First-principles data

Within PET-OMAD-S (machine-learned potential), rhombohedral Si$_3$Ge$_6$C (R3m, No. 160) is found to have a V/N of 19.6 Å³/atom. rhombohedral TlZnCdBO$_3$Cl$_2$ (R3, No. 146) (at 0.5 GPa) was studied in HSE06, where its calculated lowest direct band-gap energy E$_{dir}$ equals 5.394 eV.